Simulation summary

Calculations on Pb(Ag) (next to 8 Ag, 2 Al and 2 In) in Ag6InAl (P4/mmm) (1 out of 24) with r2SCAN yield an a of 4.155 angstrom, a lattice parameter c of 8.300 angstrom, a doped-site bond distance d_avg, averaged over the 12 nearest neighbours of 3.033 angstrom and a relative variation of the volume per atom of 2.442 %. Calculations on Sr2ZnO3 (Immm) with HSE06 yield an a of 3.480 angstrom, a length of lattice vector b of 3.975 angstrom and a lattice parameter c of 12.96 angstrom.